- substitutional F at the O site in low-density amorphous InGaZnO₄ (ρ = 5.53 g/cm³), E_F = CBM, chemical-potential references ½F₂, ½O₂: DD-PBE0 (remark: a learned potential made the glass; not checked against measurements; some of its traps are shallow in r2SCAN, and may ionise in a larger cell) standard deviation over sites of the formation energy (charge -1) 0.52 eV